## Na₂HgSiS₄ [#82]
r²SCAN+rVV10 results
mean atomic volume: 23.8 Å³ per atom

## Nb₄ZnC₃ [#166]
r²SCAN results
mean atomic volume: 12.9 Å³ per atom